DFT results

Formula; Space group; System; Theory; Remark; Formation enthalpy [eV]
Sc2Te; I4/mmm; neutral H interstitial, 30-atom cell, Sc-rich; r2SCAN+D3(BJ)-ATM+SOC; -; -0.82
ZrTi2N3; I4/mmm; neutral Ti vacancy, 30-atom cell, from the pure elements; vdW-DF2; doubtful: it includes the strain energy of another functional's geometry; 1.42
Zr4NbCN4; R3m; neutral Zr vacancy (site 4 of 4), 30-atom cell, from the pure elements; HSE; doubtful: it includes the strain energy of another functional's geometry; 5.31
cubic Cu₃Ba₄O₆Se; No. 229; neutral oxygen vacancy (V_O), 28-atom cell, from the pure elements; r2SCAN+D3(BJ)-ATM; -; 2.90
Sc3InAl4N8; Cm; neutral Al vacancy (site 2 of 4), 32-atom cell, from the pure elements; r²SCAN; -; 8.05
tetragonal BiInCa₂N; No. 123; neutral nitrogen vacancy (V_N), 30-atom cell, from the pure elements; LDA; doubtful: it includes the strain energy of another functional's geometry; 0.52
cubic Y₃MgN; No. 221; neutral yttrium interstitial (Yᵢ), 40-atom cell, from the pure elements; r2SCAN-L; doubtful: it includes the strain energy of another functional's geometry; 4.39
hexagonal In₄Ni₂Sc₃; No. 174; neutral nickel antisite on the indium site (Ni_In) (11-fold site), 27-atom cell, from the pure elements; GGA-PBEsol; doubtful; 0.26
GeSi2; Amm2; neutral Ge vacancy (next to 1 Ge and 3 Si), 36-atom cell, Ge-rich; vdW-DF-cx; doubtful: it includes the strain energy of another functional's geometry; 3.29
monoclinic ZrHfCa₂Sb₄; No. 10; neutral calcium vacancy (V_Ca) (site 1 of 2), 32-atom cell, from the pure elements; r²SCAN; -; 3.45
trigonal VTa₂O₆; No. 162; neutral vanadium interstitial, 27-atom cell, from the pure elements; TM; doubtful: the cell isn't fully relaxed; 0.70
trigonal In₃Ag₃Ni₄; No. 164; neutral indium antisite on the silver site (In_Ag) (11-fold site), 30-atom cell, from the pure elements; r²SCAN; -; -0.79
ordered GaTe₀.₅Se₀.₅; -; neutral selenium vacancy (V_Se) in a sheet, 32-atom cell, from the pure elements; PET-OMat-S (machine-learned potential); -; 2.56
cubic Mn₂Ti; No. 227; neutral titanium vacancy (V_Ti), 24-atom cell, Mn-rich; GGA-PBEsol; -; 3.40
tetragonal Al₄GaBa₂Si₃; No. 115; neutral barium antisite on the gallium site (Ba_Ga), 40-atom cell, from the pure elements; MACE-MPA-0 (machine-learned potential); -; 2.57
triclinic Cu₁₁CaSi; No. 2; neutral interstitial hydrogen atom (Hᵢ), 26-atom cell, from the pure elements; r2SCAN+D3(BJ); -; -0.07